First-principles data

tetragonal Ag2MnSiS4 (I-42m) by DFT (r2SCAN) => net moment 0.0 μB/atom
NpO2(IO3) (Pna21) by DFT (r2SCAN) => net moment 0.3 μB/atom